Relaxed structures from a DFT study of interstitial F at the In core of the 90° Shockley partial in InP (F-43m)

They can include metastable forms and reference structures, such as a clean host or a free molecule. Learned potentials proposed many of the starting structures, and made any amorphous part.

The defect in the dipole's cell (FIn288P288, net moment 1 μB), relaxed in r2SCAN:
577
Lattice="20.4103 -20.5032 0.021 22.9027 20.5032 -0.0398 0 0 16.707" pbc="T T T"
P 21.22 -17.521 0.026
In 23.61 -16.655 0.024
P 16.279 -14.089 0.022
P 23.509 -14.097 0.012
In 18.697 -13.239 0.017
P 11.415 -10.665 0.031
P 18.673 -10.676 0.01
In 13.84 -9.801 0.007
In 21.088 -9.825 0.004
In 8.946 -6.371 0.023
In 30.707 -6.43 0.008
P 37.691 -3.925 -0.001
P 8.851 -3.815 0.025
In 3.962 -2.984 0.023
In 1.134 0.429 0.046
In 8.094 0.407 0.031
P 36.883 2.937 0.01
In 39.294 3.852 -0.009
P 17.441 6.449 -0.008
P 24.603 6.424 -0.013
P 31.886 6.359 0.034
In 19.839 7.289 -0.013
In 27.026 7.267 -0.005
In 34.308 7.252 0.002
P 19.837 9.836 -0.003
P 27.053 9.828 -0.005
In 15.04 10.631 0.019
In 22.236 10.693 -0.009
In 29.473 10.682 0.009
P 22.181 13.247 -0.007
P 29.437 13.245 -0.008
In 17.39 14.034 -0.008
In 24.585 14.1 -0.012
P 24.457 16.655 -0.018
In 19.638 17.495 -0.018
P 3.553 -0.443 0.096
In 15.188 0.66 0.067
In 31.88 3.776 0.092
P 15.004 13.175 0.07
In 33.196 -3.085 0.256
F 13.26 0.036 0.547
P 33.942 -0.615 0.87
P 35.996 -0.625 1.762
In 11.56 0.573 1.757
P 12.739 -3.719 1.943
In 12.664 -6.307 2.039
In 15.261 -2.95 2.047
P 30.036 -0.498 1.964
P 22.961 -0.43 2.048
In 25.402 0.447 1.972
P 25.715 2.994 2.049
P 11.405 3.087 2.024
In 6.741 3.902 2.046
In 9.054 7.288 2.032
P 17.623 -17.508 2.112
In 20.03 -16.649 2.113
P 19.909 -14.094 2.104
P 27.076 -14.058 2.073
In 15.026 -13.27 2.11
In 22.314 -13.242 2.098
P 15.033 -10.686 2.102
P 22.283 -10.685 2.089
P 29.446 -10.678 2.072
In 31.858 -9.901 2.079
In 10.213 -9.767 2.124
In 17.46 -9.829 2.1
In 24.682 -9.822 2.086
P 31.844 -7.367 2.079
P 17.516 -7.259 2.101
P 24.719 -7.267 2.078
P 10.225 -7.178 2.111
In 19.943 -6.409 2.088
In 27.12 -6.422 2.074
P 27.225 -3.865 2.057
P 5.22 -3.821 2.122
P 20.1 -3.846 2.088
In 36.513 -3.137 2.103
In 22.528 -2.969 2.067
In 29.624 -3.039 2.068
In 7.638 -2.919 2.148
In 18.358 0.431 2.131
In 40.843 0.445 2.077
P 4.386 2.976 2.088
P 18.514 2.989 2.075
In 35.545 3.713 2.088
In 28.174 3.822 2.057
In 13.796 3.916 2.083
In 20.914 3.865 2.072
P 35.506 6.316 2.078
P 13.834 6.449 2.07
P 21.007 6.418 2.08
P 28.246 6.391 2.075
In 30.681 7.238 2.126
In 16.24 7.26 2.086
In 23.412 7.283 2.079
P 16.24 9.802 2.103
P 23.436 9.84 2.083
P 30.704 9.821 2.097
In 18.631 10.666 2.089
In 25.848 10.696 2.084
P 18.577 13.216 2.095
P 25.809 13.256 2.081
In 20.964 14.086 2.082
In 28.224 14.122 2.085
P 20.831 16.64 2.076
In 23.218 17.508 2.067
P 22.841 20.055 2.073
In 34.226 -6.542 2.206
P 15.972 -0.464 2.165
In 4.776 0.431 2.168
P 33.032 2.882 2.232
P 7.231 -0.378 2.281
P 34.165 -4.008 2.378
In 32.345 0.406 2.597
P 12.326 -0.454 3.954
In 28.833 0.423 4.008
In 37.065 0.415 4.045
P 30.635 -4.078 4.138
In 26.089 -2.988 4.141
In 11.618 -2.936 4.114
P 26.447 -0.442 4.111
P 39.554 -0.439 4.088
P 14.939 2.989 4.143
In 39.28 3.833 4.15
In 24.516 3.857 4.144
P 10.252 6.494 4.123
P 21.223 -17.521 4.2
In 23.618 -16.661 4.199
P 16.271 -14.107 4.193
P 23.501 -14.107 4.187
In 18.69 -13.252 4.189
In 25.892 -13.25 4.179
P 11.419 -10.682 4.203
P 18.673 -10.69 4.182
P 25.849 -10.7 4.173
In 28.245 -9.873 4.165
In 13.831 -9.773 4.182
In 21.086 -9.836 4.177
P 21.137 -7.276 4.17
P 28.244 -7.334 4.163
P 13.857 -7.184 4.16
In 30.658 -6.598 4.173
In 16.307 -6.368 4.182
In 23.542 -6.407 4.164
In 9.023 -6.251 4.205
P 23.683 -3.851 4.153
P 37.685 -3.895 4.217
P 16.427 -3.798 4.181
P 9.05 -3.641 4.211
In 3.931 -2.994 4.2
In 18.903 -2.977 4.171
P 3.527 -0.452 4.2
P 19.397 -0.447 4.25
In 1.12 0.43 4.181
In 14.719 0.439 4.185
In 21.825 0.44 4.17
P 29.36 2.943 4.167
P 22.094 2.991 4.155
P 36.844 2.965 4.162
P 7.868 3.105 4.155
In 17.337 3.846 4.163
In 10.244 3.963 4.15
P 17.409 6.398 4.174
P 24.62 6.419 4.159
P 31.878 6.354 4.236
In 34.311 7.23 4.174
In 12.654 7.286 4.162
In 19.807 7.261 4.168
In 27.042 7.277 4.162
P 12.642 9.82 4.163
P 19.823 9.814 4.176
P 27.08 9.846 4.166
In 15.05 10.616 4.201
In 22.221 10.681 4.171
In 29.502 10.726 4.179
P 22.168 13.236 4.171
P 29.504 13.308 4.168
In 17.385 14.056 4.19
In 24.57 14.092 4.166
P 24.432 16.646 4.159
In 19.624 17.525 4.151
In 31.855 3.773 4.316
P 15.022 13.149 4.251
In 8.353 0.591 4.412
In 32.924 -3.132 4.453
P 32.235 -0.642 5.041
In 10.829 0.591 5.721
P 30.171 -0.652 5.907
P 20.107 -3.856 6.247
P 27.177 -3.905 6.24
In 29.574 -3.144 6.213
In 22.532 -2.981 6.245
P 36.089 -0.482 6.188
In 40.793 0.428 6.188
In 25.375 0.457 6.233
P 11.431 3.042 6.189
P 25.698 3.002 6.242
In 20.901 3.845 6.242
In 28.142 3.849 6.234
In 13.816 3.874 6.243
P 13.836 6.422 6.236
In 9.058 7.282 6.228
In 23.408 7.268 6.246
P 20.823 16.656 6.244
In 23.211 17.523 6.243
P 22.834 20.071 6.22
P 17.593 -17.519 6.282
In 20.008 -16.667 6.284
P 19.895 -14.108 6.281
P 27.077 -14.067 6.279
In 22.302 -13.256 6.276
In 15.065 -13.23 6.283
P 15.049 -10.659 6.266
P 22.271 -10.697 6.268
P 29.445 -10.681 6.257
In 31.851 -9.882 6.277
In 10.217 -9.776 6.291
In 17.474 -9.819 6.268
In 24.669 -9.835 6.258
P 17.526 -7.257 6.254
P 24.7 -7.282 6.255
P 31.838 -7.348 6.284
P 10.228 -7.186 6.289
In 27.102 -6.456 6.254
In 19.952 -6.412 6.258
In 12.668 -6.313 6.276
P 5.198 -3.85 6.276
P 12.741 -3.725 6.288
In 36.478 -3.023 6.29
In 7.604 -2.927 6.282
In 15.246 -2.917 6.295
P 6.99 -0.436 6.334
P 22.969 -0.444 6.253
In 4.618 0.424 6.314
In 18.124 0.433 6.3
P 4.376 2.981 6.272
P 18.493 2.976 6.251
In 35.631 3.828 6.293
In 6.745 3.888 6.272
P 21.001 6.404 6.251
P 28.237 6.41 6.258
P 35.553 6.396 6.264
In 16.232 7.255 6.267
In 30.67 7.26 6.306
P 16.24 9.799 6.29
P 23.433 9.826 6.254
P 30.701 9.836 6.274
In 18.63 10.664 6.265
In 25.845 10.679 6.254
P 18.58 13.214 6.273
P 25.8 13.239 6.25
In 20.962 14.1 6.256
In 28.213 14.099 6.25
In 34.229 -6.526 6.351
P 15.655 -0.376 6.398
P 33.206 2.942 6.402
P 34.169 -3.994 6.457
In 33.743 0.442 6.792
P 10.561 -0.442 8.073
P 26.662 -0.44 8.236
In 29.159 0.422 8.159
P 25.862 -10.662 8.349
In 28.265 -9.83 8.343
P 28.282 -7.283 8.345
P 13.892 -7.233 8.34
In 16.332 -6.401 8.348
In 23.545 -6.405 8.346
P 30.732 -3.91 8.338
P 16.485 -3.845 8.336
P 23.695 -3.844 8.335
In 18.932 -2.991 8.34
In 26.105 -2.964 8.327
In 11.264 -2.913 8.276
P 19.374 -0.457 8.326
P 39.718 -0.448 8.317
In 21.78 0.441 8.314
In 37.298 0.371 8.282
P 7.93 2.982 8.335
P 22.081 2.989 8.332
P 29.404 2.968 8.296
P 15.008 3.102 8.336
In 39.277 3.841 8.346
In 10.285 3.9 8.29
In 17.383 3.907 8.341
In 24.502 3.864 8.329
P 10.253 6.444 8.304
P 24.603 6.419 8.34
In 12.652 7.258 8.324
In 19.836 7.291 8.342
In 27.027 7.262 8.349
P 12.647 9.795 8.332
P 27.054 9.824 8.348
In 22.236 10.697 8.342
P 29.438 13.243 8.347
P 22.179 13.251 8.341
In 24.583 14.104 8.338
P 24.452 16.659 8.326
In 19.617 17.504 8.338
P 21.211 -17.524 8.374
In 23.604 -16.661 8.375
P 16.274 -14.097 8.376
P 23.503 -14.103 8.364
In 18.692 -13.245 8.371
In 25.884 -13.208 8.352
P 11.417 -10.674 8.385
P 18.671 -10.682 8.361
In 13.841 -9.807 8.363
In 21.085 -9.831 8.357
P 21.136 -7.27 8.35
In 30.683 -6.46 8.363
In 8.947 -6.374 8.379
P 37.665 -3.899 8.371
P 8.848 -3.817 8.381
In 3.958 -2.981 8.373
P 3.536 -0.443 8.435
In 1.108 0.425 8.371
In 8.17 0.407 8.413
P 36.871 2.929 8.362
P 17.444 6.447 8.351
P 31.887 6.356 8.391
In 34.312 7.24 8.361
P 19.839 9.839 8.352
In 15.04 10.64 8.377
In 29.473 10.679 8.365
P 14.997 13.182 8.43
In 17.375 14.06 8.355
In 14.54 0.591 8.538
In 31.884 3.772 8.453
In 33.11 -3.063 8.579
P 33.822 -0.652 9.115
In 12.059 0.598 9.841
P 12.752 -3.716 10.293
P 35.972 -0.534 10.256
In 25.421 0.442 10.319
P 27.08 -14.061 10.425
P 22.281 -10.687 10.444
P 29.448 -10.678 10.426
In 31.859 -9.892 10.435
In 24.679 -9.824 10.441
P 31.848 -7.36 10.434
P 17.518 -7.265 10.447
P 24.714 -7.27 10.435
In 19.945 -6.414 10.439
In 27.114 -6.426 10.43
In 12.669 -6.3 10.393
P 20.105 -3.853 10.434
P 27.215 -3.87 10.419
In 22.531 -2.972 10.42
In 29.612 -3.045 10.426
In 15.28 -2.934 10.402
P 30.011 -0.505 10.35
P 15.921 -0.448 10.438
P 22.98 -0.435 10.379
In 18.293 0.428 10.436
In 40.853 0.437 10.421
P 4.386 2.976 10.437
P 11.428 3.042 10.374
P 18.517 2.983 10.425
P 25.722 2.991 10.402
In 28.181 3.817 10.411
In 6.746 3.896 10.395
In 20.911 3.859 10.424
In 13.786 3.952 10.39
P 35.509 6.303 10.437
P 21.009 6.414 10.43
P 28.249 6.387 10.429
P 13.843 6.481 10.43
In 9.059 7.287 10.383
In 16.248 7.274 10.437
In 23.411 7.283 10.43
P 23.437 9.84 10.433
In 18.633 10.677 10.44
In 25.848 10.697 10.435
P 18.578 13.225 10.443
P 25.809 13.258 10.431
In 20.965 14.091 10.431
In 28.224 14.124 10.438
P 20.833 16.642 10.419
In 23.218 17.509 10.414
P 22.851 20.055 10.412
P 17.617 -17.513 10.464
In 20.021 -16.654 10.463
P 19.908 -14.097 10.456
In 15.025 -13.275 10.467
In 22.311 -13.245 10.451
P 15.033 -10.69 10.458
In 10.215 -9.768 10.477
In 17.46 -9.833 10.451
P 10.23 -7.178 10.465
P 5.22 -3.819 10.472
In 36.505 -3.025 10.469
In 7.641 -2.919 10.507
In 4.777 0.431 10.502
In 35.561 3.692 10.462
In 30.685 7.233 10.485
P 16.244 9.815 10.459
P 30.707 9.817 10.453
In 34.223 -6.5 10.559
P 7.232 -0.38 10.627
P 33.042 2.863 10.587
P 34.163 -3.97 10.698
In 32.35 0.377 10.91
P 12.325 -0.406 12.246
In 37.216 0.415 12.348
In 28.828 0.427 12.385
In 23.616 -16.66 12.547
P 16.282 -14.099 12.549
P 23.503 -14.106 12.539
In 18.697 -13.245 12.543
In 25.894 -13.248 12.527
P 18.676 -10.684 12.537
P 25.852 -10.698 12.526
In 28.248 -9.869 12.517
In 13.83 -9.77 12.535
In 21.089 -9.832 12.532
P 21.137 -7.272 12.526
P 28.248 -7.33 12.518
P 13.857 -7.181 12.515
In 30.662 -6.589 12.525
In 16.311 -6.381 12.529
In 23.542 -6.404 12.52
P 30.647 -4.069 12.497
P 37.706 -3.883 12.545
P 16.439 -3.817 12.525
P 23.684 -3.848 12.511
In 3.932 -2.994 12.549
In 18.909 -2.984 12.516
In 26.091 -2.986 12.505
In 11.642 -2.878 12.45
P 3.531 -0.452 12.538
P 19.438 -0.459 12.519
P 26.442 -0.44 12.475
P 39.687 -0.437 12.498
In 1.128 0.431 12.522
In 14.729 0.416 12.498
In 21.852 0.441 12.494
P 29.364 2.945 12.527
P 14.938 2.978 12.458
P 22.101 2.993 12.505
P 36.872 2.966 12.539
P 7.871 3.102 12.505
In 17.328 3.841 12.501
In 39.29 3.841 12.511
In 10.254 3.949 12.461
In 24.521 3.861 12.494
P 17.413 6.395 12.522
P 24.622 6.423 12.51
P 10.255 6.486 12.473
In 34.313 7.229 12.525
In 12.652 7.295 12.515
In 19.809 7.26 12.516
In 27.044 7.281 12.512
P 12.643 9.83 12.521
P 19.826 9.812 12.523
P 27.081 9.85 12.518
In 22.223 10.681 12.521
In 29.504 10.731 12.531
P 22.17 13.235 12.519
P 29.508 13.314 12.519
In 17.39 14.072 12.535
In 24.572 14.092 12.517
P 24.434 16.645 12.507
In 19.653 17.528 12.509
P 21.221 -17.52 12.551
P 11.419 -10.682 12.556
In 9.028 -6.24 12.555
P 9.067 -3.63 12.563
P 31.884 6.339 12.593
In 15.049 10.632 12.552
P 15.024 13.167 12.598
In 31.869 3.751 12.669
In 32.942 -3.121 12.787
In 8.35 0.586 12.754
P 32.272 -0.631 13.426
In 10.836 0.609 14.037
P 30.198 -0.633 14.274
P 36.181 -0.48 14.497
P 11.419 3.053 14.533
In 13.802 3.865 14.529
P 17.611 -17.515 14.644
In 20.02 -16.657 14.641
P 19.905 -14.099 14.635
P 27.077 -14.062 14.63
In 15.071 -13.223 14.634
In 22.31 -13.248 14.629
P 15.051 -10.653 14.62
P 22.278 -10.69 14.623
P 29.45 -10.677 14.609
In 31.855 -9.872 14.634
In 10.217 -9.769 14.642
In 17.477 -9.817 14.623
In 24.675 -9.827 14.611
P 17.527 -7.255 14.611
P 24.708 -7.274 14.61
P 31.849 -7.335 14.639
P 10.229 -7.179 14.64
In 19.951 -6.408 14.613
In 27.112 -6.446 14.608
In 12.665 -6.296 14.627
P 5.196 -3.851 14.629
P 27.2 -3.894 14.6
P 20.105 -3.849 14.602
P 12.737 -3.702 14.637
In 29.598 -3.123 14.57
In 15.257 -2.963 14.642
In 22.531 -2.975 14.6
In 36.519 -3.027 14.622
In 7.605 -2.935 14.627
P 15.83 -0.442 14.62
P 22.959 -0.437 14.603
In 18.268 0.426 14.581
In 40.89 0.439 14.566
In 25.363 0.464 14.588
P 4.372 2.983 14.623
P 18.501 2.982 14.594
P 25.697 3.007 14.596
In 35.654 3.845 14.64
In 6.74 3.893 14.613
In 20.91 3.852 14.59
In 28.141 3.859 14.584
P 13.837 6.414 14.586
P 21.005 6.409 14.602
P 28.237 6.418 14.61
P 35.557 6.409 14.621
In 9.059 7.284 14.571
In 16.232 7.255 14.608
In 23.412 7.272 14.597
P 16.239 9.799 14.637
P 23.433 9.829 14.607
P 30.702 9.838 14.625
In 18.632 10.659 14.611
In 25.845 10.681 14.606
P 18.588 13.207 14.613
P 25.799 13.24 14.603
In 20.971 14.092 14.61
In 28.212 14.099 14.601
P 20.843 16.645 14.6
In 23.228 17.518 14.601
P 22.906 20.07 14.595
In 34.24 -6.513 14.703
P 6.961 -0.449 14.658
In 4.597 0.426 14.661
In 30.672 7.261 14.654
P 34.198 -3.972 14.802
P 33.233 2.932 14.771
In 33.882 0.449 15.122
P 10.487 -0.432 16.423
In 29.136 0.435 16.504
In 11.266 -2.891 16.634
P 26.645 -0.432 16.593
In 37.37 0.4 16.55
P 29.399 2.977 16.648
In 10.259 3.907 16.616
In 25.889 -13.198 16.704
P 25.872 -10.651 16.702
In 28.275 -9.816 16.694
P 21.137 -7.263 16.706
P 28.304 -7.264 16.698
P 13.89 -7.226 16.69
In 16.332 -6.405 16.707
In 23.547 -6.399 16.699
P 30.789 -3.867 16.695
P 16.489 -3.845 16.7
P 23.696 -3.838 16.69
In 18.938 -2.986 16.697
In 26.105 -2.959 16.677
P 39.761 -0.451 16.669
P 19.386 -0.449 16.692
In 21.792 0.446 16.676
P 7.91 2.984 16.685
P 22.081 2.995 16.686
P 14.986 3.146 16.675
In 17.401 3.916 16.688
In 24.501 3.87 16.682
P 10.245 6.447 16.657
In 12.65 7.246 16.672
P 12.648 9.784 16.685
